{"compound": "AlB2-type magnesium diboride", "space_group": "P6/mmm", "system": "-3% uniaxial strain along [11-20]", "method": "r²SCAN", "remark": "doubtful", "E_strained − E_unstrained [meV atom⁻¹]": 11.55}
{"compound": "rhombohedral RhAlF6", "space_group": "R-3", "system": "+3% uniaxial strain along [1-100]", "method": "MACE-MPA-0+D3(BJ) (machine-learned potential)", "E_strained − E_unstrained [meV atom⁻¹]": 1.675, "tension-positive uniaxial stress [GPa]": 1.538}
{"compound": "stannite ZnCu2SiTe4", "system": "-1.5% uniaxial strain along [110]", "method": "PET-OMAD-S (machine-learned potential)", "E_strained − E_unstrained [meV atom⁻¹]": 1.180, "tension-positive uniaxial stress [GPa]": -0.956}
{"compound": "tetragonal Tl2VF4", "space_group": "I4/mmm", "system": "+1.6% biaxial strain in the (001) plane", "method": "PET-OMat-S (machine-learned potential)", "E_strained − E_unstrained [meV atom⁻¹]": 2.536, "average in-plane stress (tensile positive) [GPa]": 1.345}